Simulation summary

Compound & Space group & Method & Remark & Result \\
\hline
MgBeHg$_2$S$_4$ & No. 121 & PBEsol & - & m$_h$* (harmonic average over directions) 0.319 m_e; isotropic shear modulus μ (Hill approximation) 22.87 GPa; VRH Young's modulus 61.62 GPa; elastic stiffness constant C$_{11}$ 90.10 GPa; elastic stiffness constant C$_{12}$ 58.13 GPa \\
LiTiRhGe & No. 216 & r2SCAN & doubtful: two programs disagree under PBEsol & m$_h$* (harmonic average over directions) 0.876 m_e \\
Mg2Cd2S3Se & P3m1 & PBEsol & - & m$_h$* (harmonic average over directions) 0.427 m_e; isotropic shear modulus μ (Hill approximation) 16.49 GPa; VRH Young's modulus 45.05 GPa; elastic stiffness constant C$_{11}$ 80.24 GPa; elastic stiffness constant C$_{12}$ 47.89 GPa \\
CdHgZn$_2$Se$_4$ & No. 8 & TASK & - & m$_h$* (harmonic average over directions) 0.364 m_e \\
Zr$_4$S$_2$TeSe$_5$ & No. 1 & HSE06+D3(BJ) & - & m$_h$* (harmonic average over directions) 0.247 m_e \\
MgAgGaSe$_3$ & No. 8 & r2SCAN & - & m$_h$* (harmonic average over directions) 0.860 m_e \\
Hg$_2$SiSe$_3$S & No. 1 & LMBJ & doubtful & m$_h$* (harmonic average over directions) 0.686 m_e \\
MgAu$_2$O$_4$ & No. 88 & PBEsol+D3 & - & m$_h$* (harmonic average over directions) 0.988 m_e \\